When In4Cu2SbPS4 (#21) is calculated with DFT-PBEsol (remark: without LO-TO splitting), the highest zone-center phonon frequency is 315 cm⁻¹.
We ran r²SCAN+D4 on Mg2SrTeO6 (#148) (remark: without LO-TO splitting) and found that its highest zone-center phonon frequency is 755 cm⁻¹.